Task: estimate the BLYP result for YCoIn5 (space group No. 123) (uniaxial [001] strain of +0.8%).
Answer: density of states within about 0.2 eV of the Fermi level 0.453 states/eV per atom, energy relative to the unstrained cell 0.294 meV/atom and uniaxial stress, positive in tension 0.450 GPa

Task: estimate the HSE06 result for CrCo2 (space group No. 63) ((001) biaxial strain, ε = -1%).
Answer: density of states within about 0.2 eV of the Fermi level 0.599 states/eV per atom, energy relative to the unstrained cell 3.993 meV/atom and mean in-plane stress, positive in tension -6.764 GPa

Q: What does SOGGA11 give for Cu4In3 (space group No. 139) (remark: doubtful)?
A: The density of states within about 0.2 eV of the Fermi level is 0.349 states/eV per atom.

Q: What does GGA-PBEsol give for CoPd2 (space group No. 12) (ferromagnetic order)?
A: The density of states within about 0.2 eV of the Fermi level is 0.953 states/eV per atom, the spin polarisation near the Fermi level is -71.04 %, the shear modulus (Hill average) is 70.93 GPa, the Young's modulus (Hill average) is 190.8 GPa, the largest spin moment on one atom is 2.030 μB and the Poisson's ratio (Hill average) is 0.345.